Simulation summary

| crystal | system | theory | remark | result |
|---|---|---|---|---|
| amorphous Al2O3 with 7.2 OH/nm² | reaction O-[C3H9Si]* + MoF6 → O-MoF5* + [C3H9Si]F at a full inhibitor layer of (dimethylamino)trimethylsilane (bound by SiMe3(NMe2) + H* → SiC3H9* + C2H7N; 2.7 per nm²), in-plane cell area 1.11 nm², pressure of the gas 10 Pa | transition-state theory on HSE06-D3(BJ)//r²SCAN+rVV10 | not checked against measurements; one patch of a glass that a learned potential made; the slab has a lower form; with estimated vibrations | log10 of the site-normalized net reaction rate in s⁻¹ at 250 °C, with competing channels neglected -9.0; log10 of the site-normalized net reaction rate in s⁻¹ at 400 °C, with competing channels neglected -7.3; log10 of the site-normalized net reaction rate in s⁻¹ at 550 °C, with competing channels neglected -6.1 |
| NH2/NH-terminated amorphous Si3N4 (4.3 NH2/nm², 4.3 NH/nm²) | reaction NH2* + FC6H4NH2 → C6H5FN* + NH3, in-plane cell area 1.16 nm², pressure of the gas 10 Pa | transition-state theory on HSE06-D3(BJ)//r²SCAN+rVV10 | r2SCAN+rVV10 missed its lab check on sticking probabilities; its edge-sharing tetrahedra may be unusually reactive; one patch of a glass that a learned potential made; the adsorbed and transition states count from slightly different forms of the surface; the slab has a lower form; with estimated vibrations | log10 of the site-normalized net reaction rate in s⁻¹ at 150 °C, with competing channels neglected -11.7; log10 of the site-normalized net reaction rate in s⁻¹ at 250 °C, with competing channels neglected -9.8; log10 of the site-normalized net reaction rate in s⁻¹ at 350 °C, with competing channels neglected -8.4; log10 of the site-normalized net reaction rate in s⁻¹ at 450 °C, with competing channels neglected -7.5 |
| clean (0001) surface of ruthenium | reaction HfCl4 → HfCl3* + Cl* at a full inhibitor layer of pivalic acid (bound by tBuCOOH → C5H9O2* + ½ H2; 3.8 per nm²), less one molecule per cell,, in-plane cell area 1.57 nm², pressure of the gas 10 Pa | transition-state theory on optB88-vdW//r²SCAN+rVV10 | not checked against measurements; from a constrained structure, not a true saddle; the inhibitors move aside, over an unknown barrier; the rate leaves out the wait in a deeper state, so may be far too fast; the top may be a constrained point on the way into the layer; with estimated vibrations | log10 of the site-normalized net reaction rate in s⁻¹ at 150 °C, with competing channels neglected -1.7; log10 of the site-normalized net reaction rate in s⁻¹ at 250 °C, with competing channels neglected -1.4; log10 of the site-normalized net reaction rate in s⁻¹ at 350 °C, with competing channels neglected -1.1 |
| amorphous SiO2 with 4.1 OH/nm² | reaction O-[C6H15Si]* + MoO2Cl2 → O-MoOCl2(O[C6H15Si])* at a full inhibitor layer of butyl(dimethylamino)dimethylsilane (bound by SiMe2(nBu)(NMe2) + H* → SiC6H15* + C2H7N; 2.1 per nm²), in-plane cell area 1.45 nm², pressure of the gas 10 Pa | transition-state theory on r²SCAN+rVV10 | not checked against measurements; one patch of a glass that a learned potential made; the product can fall back, so it assumes a further step that takes 1 s; the slab has a lower form; with estimated vibrations | log10 of the site-normalized net reaction rate in s⁻¹ at 250 °C, with competing channels neglected -13.5; log10 of the site-normalized net reaction rate in s⁻¹ at 400 °C, with competing channels neglected -10.6; log10 of the site-normalized net reaction rate in s⁻¹ at 550 °C, with competing channels neglected -10.4 |
| amorphous HfO2 with 6.7 OH/nm² | reaction AlMe2(OiPr) → AlMe(OiPr)* + Me* (AlMe2(OiPr) = isopropoxodimethylaluminium), in-plane cell area 1.19 nm², pressure of the gas 10 Pa | transition-state theory on ωB97M-V//r²SCAN+rVV10 | r2SCAN+rVV10 missed its lab check on sticking probabilities; includes a rearrangement of the surface; one patch of a glass that a learned potential made; the product can fall back, so it assumes a further step that takes 1 s; with estimated vibrations | log10 of the site-normalized net reaction rate in s⁻¹ at 150 °C, with competing channels neglected -5.3; log10 of the site-normalized net reaction rate in s⁻¹ at 250 °C, with competing channels neglected -4.3; log10 of the site-normalized net reaction rate in s⁻¹ at 350 °C, with competing channels neglected -3.7; log10 of the site-normalized net reaction rate in s⁻¹ at 450 °C, with competing channels neglected -3.2 |